DFT results

Within r²SCAN, MnZn3Ga (C2/c) is found to have a ⟨V$_{Bader}$⟩(Mn) of 13.2 Å³, a ⟨V$_{Bader}$⟩(Zn) of 14.3 Å³ and a ⟨V$_{Bader}$⟩(Ga) of 16.3 Å³. Within r²SCAN, AuYCa$_{2}$ (P4mm) is found to have a ⟨V$_{Bader}$⟩(Ca) of 22.7 Å³, a ⟨V$_{Bader}$⟩(Y) of 41.1 Å³ and a ⟨V$_{Bader}$⟩(Au) of 41.2 Å³. AlPdIrMn (I$\bar{4}$m2) was studied in r²SCAN, where its ⟨V$_{Bader}$⟩(Mn) equals 9.9 Å³, its ⟨V$_{Bader}$⟩(Ir) equals 23.0 Å³, its ⟨V$_{Bader}$⟩(Pd) equals 17.7 Å³ and its ⟨V$_{Bader}$⟩(Al) equals 5.6 Å³. Np$_{3}$Na$_{5}$O$_{12}$ (P$\bar{6}$2m) was studied in r²SCAN+U, where its ⟨V$_{Bader}$⟩(Na) equals 8.4 Å³, its ⟨V$_{Bader}$⟩(Np) equals 14.4 Å³ and its ⟨V$_{Bader}$⟩(O) equals 15.7 Å³. Within r²SCAN, LaPd2In2 (P21/m) is found to have a ⟨V$_{Bader}$⟩(La) of 23.9 Å³, a ⟨V$_{Bader}$⟩(Pd) of 23.5 Å³ and a ⟨V$_{Bader}$⟩(In) of 22.0 Å³. Within r²SCAN, Eu2CoAl4Ge2 (I4/mmm) is found to have a ⟨V$_{Bader}$⟩(Eu) of 21.0 Å³, a ⟨V$_{Bader}$⟩(Co) of 31.1 Å³, a ⟨V$_{Bader}$⟩(Al) of 9.6 Å³ and a ⟨V$_{Bader}$⟩(Ge) of 31.9 Å³. TaCoFrO$_{2}$F$_{4}$ (C2) was studied in r²SCAN+U, where its ⟨V$_{Bader}$⟩(Fr) equals 41.6 Å³, its ⟨V$_{Bader}$⟩(Co) equals 9.2 Å³, its ⟨V$_{Bader}$⟩(Ta) equals 9.1 Å³, its ⟨V$_{Bader}$⟩(O) equals 15.7 Å³ and its ⟨V$_{Bader}$⟩(F) equals 14.5 Å³. Within r²SCAN, MgCaS$_{2}$ (Cmcm) is found to have a ⟨V$_{Bader}$⟩(Ca) of 12.9 Å³, a ⟨V$_{Bader}$⟩(Mg) of 6.4 Å³ and a ⟨V$_{Bader}$⟩(S) of 34.9 Å³. Within r²SCAN+rVV10, MgCa$_{2}$Sb$_{2}$ (P2$_{1}$/c) is found to have a ⟨V$_{Bader}$⟩(Ca) of 15.9 Å³, a ⟨V$_{Bader}$⟩(Mg) of 7.2 Å³ and a ⟨V$_{Bader}$⟩(Sb) of 54.9 Å³. Within r²SCAN+rVV10, C$_{6}$H$_{4}$Br$_{2}$ (P2$_{1}$/c) is found to have a ⟨V$_{Bader}$⟩(C) of 10.7 Å³, a ⟨V$_{Bader}$⟩(H) of 6.3 Å³ and a ⟨V$_{Bader}$⟩(Br) of 34.7 Å³. Ga$_{9}$Ir$_{4}$Ti$_{11}$ (Cmmm) was studied in r²SCAN, where its ⟨V$_{Bader}$⟩(Ti) equals 11.1 Å³, its ⟨V$_{Bader}$⟩(Ir) equals 21.9 Å³ and its ⟨V$_{Bader}$⟩(Ga) equals 18.9 Å³. Au2Zn5 (C2/c) was studied in r²SCAN, where its ⟨V$_{Bader}$⟩(Au) equals 22.7 Å³ and its ⟨V$_{Bader}$⟩(Zn) equals 13.6 Å³. NpCoRbS$_{3}$ (P2$_{1}$/m) was studied in r²SCAN+rVV10, where its ⟨V$_{Bader}$⟩(Rb) equals 27.1 Å³, its ⟨V$_{Bader}$⟩(Co) equals 12.8 Å³, its ⟨V$_{Bader}$⟩(Np) equals 19.4 Å³ and its ⟨V$_{Bader}$⟩(S) equals 30.1 Å³. Within r²SCAN, Hf3ZrNi2 (Cmcm) is found to have a ⟨V$_{Bader}$⟩(Hf) of 18.0 Å³, a ⟨V$_{Bader}$⟩(Zr) of 17.6 Å³ and a ⟨V$_{Bader}$⟩(Ni) of 17.8 Å³. Within r²SCAN, SnNiMg (P4/nmm) is found to have a ⟨V$_{Bader}$⟩(Mg) of 6.6 Å³, a ⟨V$_{Bader}$⟩(Ni) of 17.0 Å³ and a ⟨V$_{Bader}$⟩(Sn) of 31.7 Å³. NdP$_{3}$O$_{9}$·3H$_{2}$O (P$\bar{6}$) was studied in r²SCAN, where its ⟨V$_{Bader}$⟩(Nd) equals 15.6 Å³, its ⟨V$_{Bader}$⟩(H) equals 2.1 Å³, its ⟨V$_{Bader}$⟩(P) equals 2.9 Å³ and its ⟨V$_{Bader}$⟩(O) equals 16.0 Å³. Within r²SCAN, AlAgCu (I4mm) is found to have a ⟨V$_{Bader}$⟩(Cu) of 15.4 Å³, a ⟨V$_{Bader}$⟩(Ag) of 19.0 Å³ and a ⟨V$_{Bader}$⟩(Al) of 8.6 Å³. Within r²SCAN, Pb$_{2}$Rb$_{2}$CsF$_{7}$ (C2/m) is found to have a ⟨V$_{Bader}$⟩(Cs) of 37.0 Å³, a ⟨V$_{Bader}$⟩(Rb) of 28.4 Å³, a ⟨V$_{Bader}$⟩(Pb) of 21.5 Å³ and a ⟨V$_{Bader}$⟩(F) of 18.1 Å³. Within r²SCAN, Ir$_{2}$Sc$_{6}$O (P2$_{1}$/c) is found to have a ⟨V$_{Bader}$⟩(Sc) of 12.5 Å³, a ⟨V$_{Bader}$⟩(Ir) of 37.6 Å³ and a ⟨V$_{Bader}$⟩(O) of 12.6 Å³. Pt7SnP2 (I4/mmm) was studied in r²SCAN, where its ⟨V$_{Bader}$⟩(Pt) equals 17.4 Å³, its ⟨V$_{Bader}$⟩(Sn) equals 13.9 Å³ and its ⟨V$_{Bader}$⟩(P) equals 11.2 Å³. Within r²SCAN, Nb3Ni20B6 (Fm-3m) is found to have a ⟨V$_{Bader}$⟩(Nb) of 12.3 Å³, a ⟨V$_{Bader}$⟩(Ni) of 10.5 Å³ and a ⟨V$_{Bader}$⟩(B) of 7.3 Å³. Within r²SCAN, ZnCuLa (Pmma) is found to have a ⟨V$_{Bader}$⟩(La) of 23.2 Å³, a ⟨V$_{Bader}$⟩(Cu) of 20.0 Å³ and a ⟨V$_{Bader}$⟩(Zn) of 21.6 Å³. Within r²SCAN+rVV10, TiY$_{2}$Tl$_{2}$S$_{6}$ (C2/m) is found to have a ⟨V$_{Bader}$⟩(Tl) of 30.1 Å³, a ⟨V$_{Bader}$⟩(Y) of 14.2 Å³, a ⟨V$_{Bader}$⟩(Ti) of 9.2 Å³ and a ⟨V$_{Bader}$⟩(S) of 29.6 Å³. PdY$_{6}$S$_{4}$ (Cmcm) was studied in r²SCAN, where its ⟨V$_{Bader}$⟩(Y) equals 17.3 Å³, its ⟨V$_{Bader}$⟩(Pd) equals 39.8 Å³ and its ⟨V$_{Bader}$⟩(S) equals 26.9 Å³.